Computed values

Si3H8* dissociation into SiH3SiHSiH3* and H* on Si-terminated C54 TiSi2(111) with 8.8 Si adatoms per nm², cell cross-section 1.36 nm^2 / rev-vdW-DF2 / Si-H separation at the saddle point for the dissociating bond 1.66 Å / imaginary frequency of the transition state (magnitude, rigid slab) 163 cm-1 / transition-state net Bader charge of the adsorbate -0.13 e / zero-point energy correction to the forward activation energy -0.08 eV
the reaction SiH3CH3* → SiH2CH3* + H* on Si-terminated tetragonal MoSi2(112) / rev-vdW-DF2 / Si-H separation at the saddle point for the dissociating bond 1.69 Å / imaginary frequency of the transition state (magnitude, rigid slab) 217 cm-1 / transition-state net Bader charge of the adsorbate -0.23 e / zero-point energy correction to the forward activation energy -0.08 eV
cleavage of a bond to H in SiH2N(C(CH3)(NCH3))(CH3)* forming SiHN(C(CH3)(NCH3))(CH3)* and H* on δ-Ni2Si(100) with Ni termination (lattice constants b < a < c) / rev-vdW-DF2 / Si-H separation at the saddle point for the dissociating bond 2.33 Å / imaginary frequency of the transition state (magnitude, rigid slab) 463 cm-1 / transition-state net Bader charge of the adsorbate -0.12 e / zero-point energy correction to the forward activation energy -0.08 eV
SiHOH(ads) → SiOH(ads) + H(ads) on the Mo(110) surface / rev-vdW-DF2 / Si-H separation at the saddle point for the dissociating bond 1.83 Å / imaginary frequency of the transition state (magnitude, rigid slab) 243 cm-1 / transition-state net Bader charge of the adsorbate -0.43 e / zero-point energy correction to the forward activation energy -0.05 eV
reaction Si2H6* → SiH3SiH2* + H* on Si-terminated ZrSi2(021) (axes c < a < b) / rev-vdW-DF2 / Si-H separation at the saddle point for the dissociating bond 1.78 Å / imaginary frequency of the transition state (magnitude, rigid slab) 231 cm-1 / transition-state net Bader charge of the adsorbate -0.44 e / zero-point energy correction to the forward activation energy -0.07 eV
the reaction SiH2F* → SiHF* + H* on Si-terminated TaSi2(10-12) / rev-vdW-DF2 (remark: the surface itself rearranges) / Si-H separation at the saddle point for the dissociating bond 2.01 Å / imaginary frequency of the transition state (magnitude, rigid slab) 464 cm-1 / transition-state net Bader charge of the adsorbate -0.62 e / zero-point energy correction to the forward activation energy -0.09 eV
bond scission in SiH2I2* yielding SiHI2* + H* on Si-terminated TiSi(210) (axes chosen so that b < c < a) / rev-vdW-DF2 (remark: it probably has a faster way to split) / Si-H separation at the saddle point for the dissociating bond 1.98 Å / imaginary frequency of the transition state (magnitude, rigid slab) 502 cm-1 / transition-state net Bader charge of the adsorbate -0.93 e / zero-point energy correction to the forward activation energy -0.08 eV